DFT results

NbW3Se8 (Pmm2) | PBE+D3(BJ) | largest Se–ligand distance in the first coordination shell 2.583 Å
Mo4SeTe7 (Pm), -0.8% biaxial strain in the (001) plane | rev-vdW-DF2 | largest Se–ligand distance in the first coordination shell 2.562 Å | lattice strain Δd/d$_{0}$ of the (001) planes 0.395 %
PbSnSSe (Amm2, #38), +0.8% uniaxial deformation along [100] | rev-vdW-DF2 | largest Se–ligand distance in the first coordination shell 3.019 Å | avg. transverse strain ε$_{T}$ -0.283 %
BaZrPb2Se7 (Imma), at 3 GPa | DFT-PBEsol | largest Se–ligand distance in the first coordination shell 3.143 Å | volumetric change -6.429 %
Ge4SSe3 (Pm), +1.2% biaxial strain in the (001) plane | rev-vdW-DF2 | largest Se–ligand distance in the first coordination shell 2.614 Å | lattice strain Δd/d$_{0}$ of the (001) planes -0.439 %
beta-Ag$_{8}$SnSe$_{6}$, +3% (001) biaxial strain | DFT-PBE | largest Se–ligand distance in the first coordination shell 2.955 Å | lattice strain Δd/d$_{0}$ of the (001) planes -4.074 %
Cd$_{2}$Hg$_{3}$Se$_{2}$Te$_{3}$ (Imm2, #44), -3% (001) biaxial strain | DFT-PBEsol | largest Se–ligand distance in the first coordination shell 2.677 Å | lattice strain Δd/d$_{0}$ of the (001) planes 4.292 %
Pb$_{4}$Se$_{3}$Te (C2/m, #12), -0.75% (100) biaxial strain | DFT-PBEsol | largest Se–ligand distance in the first coordination shell 3.083 Å | lattice strain Δd/d$_{0}$ of the (100) planes 0.826 %
Sn$_{6}$SSe$_{2}$Te$_{3}$ (C2/m, #12), +1% (001) biaxial strain | DFT-PBEsol | largest Se–ligand distance in the first coordination shell 2.993 Å | lattice strain Δd/d$_{0}$ of the (001) planes -1.131 %
PtPdTe$_{2}$Se$_{2}$ (Pm, #6), at p = 0.5 GPa | DFT-PBE | largest Se–ligand distance in the first coordination shell 2.661 Å | volumetric change -1.007 %
Mg$_{4}$SSe$_{3}$ (Pm, #6), -3.6% uniaxial deformation along [001] | DFT-PBEsol | largest Se–ligand distance in the first coordination shell 2.580 Å | avg. transverse strain ε$_{T}$ 1.320 %
Cs$_{2}$CuNbSe$_{4}$ (Fddd, #70), +1.5% uniaxial deformation along [001] | DFT-PBEsol | largest Se–ligand distance in the first coordination shell 2.424 Å | avg. transverse strain ε$_{T}$ -0.317 %